Computed values

LaInOSe$_2$ (P4/nmm) / r²SCAN / formation enthalpy: -2.05 eV per atom
BaLa$_3$Ni$_2$O$_8$ (Amm2) / r²SCAN+U / formation enthalpy: -2.83 eV per atom
Zr4RhSi (I422) / r²SCAN / formation enthalpy: -0.68 eV per atom
Cs$_4$Pd(PO$_4$)$_2$ (P$\bar{1}$) / r²SCAN / formation enthalpy: -2.18 eV per atom